At the PBEsol level, Ni3FeCa2P4 (space group P-4m2) (remark: not the ground state) shows a density ρ of 5.182 g/cm3, a ⟨dNN⟩ of 2.407 Å, an a of 3.891 Å, a c lattice constant of 9.230 Å and a mean Fe-site bond distance (CN = 4) of 2.283 Å. According to PBEsol, Er2SbSe (space group R-3m) has a density ρ of 8.359 g/cm3, a ⟨dNN⟩ of 2.966 Å, an a of 4.221 Å, a c lattice constant of 20.68 Å and a mean Er-site bond distance (CN = 6) of 2.985 Å. According to r2SCAN, Cu12Si5 (space group R32) has a density ρ of 7.308 g/cm3, a ⟨dNN⟩ of 2.433 Å, an a of 6.875 Å, a c lattice constant of 15.04 Å and a mean distance between the Cu site and its first-shell neighbors of 2.636 Å. At the PBEsol level, Al2RuIr2MnZr2 (space group P-4m2) shows a density ρ of 10.75 g/cm3, a ⟨dNN⟩ of 2.684 Å, an a of 4.400 Å, a c lattice constant of 6.200 Å and a mean Ru-site bond distance (CN = 8) of 2.701 Å. At the r2SCAN level, ordered LiAlSe0.5Te1.5 (space group C2) shows a density ρ of 3.893 g/cm3, a ⟨dNN⟩ of 2.533 Å, an a of 12.98 Å, a cell parameter along the b axis of 6.307 Å, a c lattice constant of 6.208 Å and a lattice parameter β (conventional cell) of 117.3 degrees. At the PBEsol level, CuFe2Ta3 (space group P4/mmm) shows a density ρ of 13.97 g/cm3, a ⟨dNN⟩ of 2.634 Å, an a of 3.059 Å, a c lattice constant of 9.121 Å and a mean distance between the Ta site and its first-shell neighbors of 2.784 Å. According to r2SCAN, GeSc2Te4 (space group I-4m2) has a density ρ of 5.472 g/cm3, a ⟨dNN⟩ of 2.906 Å, an a of 5.907 Å, a c lattice constant of 11.71 Å and a mean Sc-site bond distance (CN = 6) of 2.935 Å. At the PBEsol level, Cu3Na3As2Se2S6 (space group P1) shows a density ρ of 3.612 g/cm3, a ⟨dNN⟩ of 2.340 Å, an a of 6.373 Å, a cell parameter along the b axis of 6.387 Å, a c lattice constant of 8.592 Å and a mean As-site bond distance (CN = 4) of 2.263 Å. According to r2SCAN, ordered Pb3Ge2Se2Te0.5S2.5 (space group Pm) has a density ρ of 6.697 g/cm3, a ⟨dNN⟩ of 2.727 Å, an a of 7.585 Å, a cell parameter along the b axis of 4.126 Å, a c lattice constant of 17.04 Å and a lattice parameter β (conventional cell) of 96.58 degrees. At the r2SCAN level, Y2BiC2 (space group I4/mmm) shows a density ρ of 6.595 g/cm3, a ⟨dNN⟩ of 2.597 Å, an a of 3.637 Å, a c lattice constant of 15.64 Å and a mean C-site bond distance (CN = 4) of 2.368 Å. Experiment gives unstrained NbKO3 (cubic perovskite, Pm-3m) a density of 4.634 g/cm³ (calculated from crystal structure). According to HSE06, cubic NbKO3 (uniaxial strain ε = +1% along [001]) has a density ρ of 4.709 g/cm3, a ⟨dNN⟩ of 2.156 Å, a distance from potassium to the closest atom in its first coordination shell of 2.810 Å, a longest K bond length in the first coordination shell of 2.826 Å and a strain averaged over the two transverse directions of -0.166 %. According to r2SCAN+D3(BJ), C2H6Ca (space group P21/c) has a density ρ of 1.441 g/cm3, a ⟨dNN⟩ of 1.244 Å, an a of 6.752 Å, a cell parameter along the b axis of 7.657 Å, a c lattice constant of 6.681 Å and a lattice parameter β (conventional cell) of 110.6 degrees.